Calculated properties

We ran HSEsol on the GeSi₅(100) surface [#31] (slab thickness 7.7 Å, H-passivated) and found that its calculated direct band gap is 1.835 eV.